Calculated properties

| Crystal | Symmetry | Method | E_form [eV/atom] |
|---|---|---|---|
| YCo2B2 | I4/mmm | PBEsol | -0.63 |